YZrCo$_2$ (space group #123), calcium atom occupying an yttrium lattice site (CaY), 1 in 8 / r²SCAN / DOS near E$_F$ (about ±0.4 eV): 0.471 states/eV per atom / spin polarization near the Fermi level: 30.36 % / total magnetic moment per cell: 9.983 Bohr magnetons / highest spin moment of any atom: 1.358 Bohr magnetons